First-principles data

Within r2SCAN, Sc<sub>2</sub>WMoC<sub>3</sub> (Cm, monoclinic) is found to have a wavelength (dip in reflectance) of 440 nm and a reflectance (dip in reflectance) of 38 %. Within r2SCAN shifted to the HSE06 gap, Y<sub>3</sub>Si<sub>5</sub>ON<sub>9</sub> (Pbcm, orthorhombic) is found to have an onset of direct absorption at 1 per μm of 4.63 eV, a calculated onset above band gap of 0.81 eV, an onset of direct absorption at 10 per μm of 5.23 eV, a direct absorption at 589 nm of 0.00 per μm and an efficiency of an ideal solar cell 0.5 μm thick by direct absorption of 0.0 %. Within r2SCAN, MgSnGe<sub>2</sub>O<sub>6</sub> (C2/c, monoclinic) is found to have a hole mass (along b) of 1.7 m_e, a hole mass (at 20° from c) of 2.1 m_e and a hole mass (at 20° from the normal to the bc plane) of 9.3 m_e. IrPd<sub>2</sub>Al<sub>2</sub> (Cmmm, orthorhombic) was studied in r2SCAN, where its nearest neighbours (Pd–Al) equals 2.54 Å and its nearest neighbours (Ir–Al) equals 2.59 Å. Within r2SCAN, LaRhAl6 (P4/mmm) is found to have an absorption of a small sphere in water (400 to 700 nm) of 14 μm²/μm³ and an absorption of a small sphere in water (700 to 1350 nm) of 5.2 μm²/μm³. Within r2SCAN, the 99Ru Mössbauer resonance in Ti<sub>9</sub>Fe<sub>2</sub>Ru<sub>18</sub>B<sub>8</sub> (P4/mbm, tetragonal) is found to have a mean isomer shift against Ru metal of -0.12 mm/s. MgNb<sub>2</sub>Ru<sub>3</sub> (P4/mmm, tetragonal) was studied in r2SCAN, where its states at the Fermi level per eV per atom of its element (Nb 4d) equals 0.31 and its states at the Fermi level per eV per atom of its element (Ru 4d) equals 0.25. Within r2SCAN, scandium aluminate (R-3, rhombohedral) is found to have a mean Bader basin volume (Sc) of 8.3 Å³, a mean Bader basin volume (Al) of 3.3 Å³ and a mean Bader basin volume (O) of 12.8 Å³. Ti<sub>2</sub>BiS (R3m, rhombohedral) was studied in r2SCAN, where its mean Bader charge (Ti) equals 1.34 e, its mean Bader charge (Bi) equals -0.94 e and its mean Bader charge (S) equals -1.74 e. Fe<sub>2</sub>Rh<sub>7</sub>Pt<sub>2</sub> (P-1, triclinic) was studied in r2SCAN, where its states at the Fermi level equals 1.07 per eV per atom. Within r2SCAN, MnRhAs<sub>6</sub> (C2/m, monoclinic) is found to have an energy of formation of -0.32 eV per atom. Within r2SCAN, Nb2Ru5GaB2 (P4/mbm) is found to have an interband ε2 (0.5 eV) of 37, an interband ε2 (0.75 eV) of 16, an interband ε2 (1 eV) of 15, an interband ε2 (1.25 eV) of 21, an interband ε2 (1.5 eV) of 23 and an interband ε2 (2 eV) of 30.